Simulation summary

Formula; Symmetry; Method; Stiffness coefficient c44 [GPa]; Stiffness coefficient c55 [GPa]; Stiffness coefficient c66 [GPa]; Stiffness coefficient c15 [GPa]; Stiffness coefficient c25 [GPa]; Stiffness coefficient c35 [GPa]
Y3Pt3Al8; C2/m, no. 12; r2SCAN meta-GGA; 77.3; 43.8; 61.2; -14.6; -21.2; 17.0